NV⁻ in diamond with back Si at (0, −1, −0.5)% strain by VASP (PBE) → axial zero-field splitting 2752 MHz, transverse zero-field splitting E 114 MHz, ¹³C dipolar hyperfine coupling b at C1 24.0 MHz
NV⁻ in 3C-SiC with back Sn at (+2, −2, 0)% strain by our DFT code (PBE, 216 sites) → axial zero-field splitting 960.3 MHz, transverse zero-field splitting E 28.5 MHz